DFT results

1. TaF3 adsorbate on an ε-TaN(10-11) slab with N termination: detailed balance with unit sticking on optB88-vdW//rev-vdW-DF2 (remark: the same calculation in rev-vdW-DF2 missed its lab check on binding energies) log10(kd/s⁻¹) for desorption at 200 °C -33.5, log10(kd/s⁻¹) for desorption at 300 °C -24.6, log10(kd/s⁻¹) for desorption at 400 °C -18.4
2. AlH3 on Al-terminated γ-TiAl(110): detailed balance with unit sticking on RPBE//rev-vdW-DF2 (remark: the same calculation in rev-vdW-DF2 missed its lab check on binding energies) log10(kd/s⁻¹) for desorption at 200 °C 0.1, log10(kd/s⁻¹) for desorption at 300 °C 2.9, log10(kd/s⁻¹) for desorption at 400 °C 4.9
3. surface-bound SiF2I2 on silicon-terminated Mo5Si3(110): detailed balance with unit sticking on optB88-vdW//rev-vdW-DF2 (remark: the same calculation in rev-vdW-DF2 missed its lab check on binding energies) log10(kd/s⁻¹) for desorption at 200 °C 10.9, log10(kd/s⁻¹) for desorption at 300 °C 11.8, log10(kd/s⁻¹) for desorption at 400 °C 12.5
4. CH3NCH2* on Si-terminated TiSi2(021) (C49 phase, cell with a < c < b): detailed balance with unit sticking on rev-vdW-DF2 (remark: this method missed its lab check on binding energies) log10(kd/s⁻¹) for desorption at 200 °C 0.9, log10(kd/s⁻¹) for desorption at 300 °C 3.8, log10(kd/s⁻¹) for desorption at 400 °C 5.9